First-principles data

When Al2BaHfO6 (R32, no. 155) is calculated with SevenNet-l3i5 (machine-learned potential), the ΔE_f is -2.85 eV/atom.
When Co2GeSi (P2_1, no. 4) is calculated with PBE, the ΔE_f is -0.37 eV/atom.
We ran PBE on Al5N6Y (P2/m, no. 10) (remark: doubtful: it includes the strain energy of another functional's geometry) and found that its ΔE_f is -1.15 eV/atom.
When Li2O6TiW (P4/m, no. 83) is calculated with PBE (remark: doubtful: it includes the strain energy of another functional's geometry), the ΔE_f is -2.42 eV/atom.
When MoS8Ta2Ti (Pmm2, no. 25) is calculated with LDA, the ΔE_f is -1.25 eV/atom.
We ran PBE on Al4AsP3 (Amm2, no. 38) (remark: doubtful: it includes the strain energy of another functional's geometry) and found that its ΔE_f is -0.59 eV/atom.
We ran PBEsol on NiPtSi2Ti2 (P2_1/m, no. 11) and found that its ΔE_f is -0.99 eV/atom.
When AgO2Y (P6_3/mmc, no. 194) is calculated with PBE, the ΔE_f is -2.32 eV/atom.
When Hg3Pb3Se2Te4 (P3m1, no. 156) is calculated with PBE+D3(BJ) (remark: doubtful: it includes the strain energy of another functional's geometry), the ΔE_f is -0.13 eV/atom.
When GePdPtSi (Pm, no. 6) is calculated with r2SCAN (remark: doubtful: it includes the strain energy of another functional's geometry), the ΔE_f is -0.54 eV/atom.
We ran PBE+U on Ca2F6Fe (Cmce, no. 64) and found that its ΔE_f is -3.67 eV/atom.
When MgScGaO4 (R3m) is calculated with BLYP (remark: doubtful: it includes the strain energy of another functional's geometry), the ΔE_f is -2.82 eV/atom.